Simulation summary

Crystal, Symmetry, Functional, Plasma frequency [eV], Rms Fermi velocity [×10⁵ m/s], Resistivity times mean free path [×10⁻¹⁶ Ω m²], Lowest plasma frequency [eV], Highest plasma frequency [eV], Resistivity times mean free path along best axis [×10⁻¹⁶ Ω m²]
LuMnSi (lutetium manganese silicide), "Pnma, No. 62", r2SCAN meta-GGA, 2.09, 2.12, 25.1, 1.89, 2.39, 18.6